DFT results

With rev-vdW-DF2, we obtain for Rh(hfac)(CO)2 adsorbed on Rh(211) precovered with 4.5 Si per nm² (1.78 nm² cell, hfac: hexafluoroacetylacetonate) a minimum adsorbate–surface Rh–Si distance of 2.30 Å, a minimum Rh-Rh bond length between adsorbate and surface of 2.77 Å, a minimum adsorbate–surface C–Rh distance of 1.96 Å, a minimum adsorbate–surface O–Rh distance of 2.28 Å, a minimum adsorbate–surface C–Si distance of 2.01 Å and a minimum adsorbate–surface O–Si distance of 1.70 Å.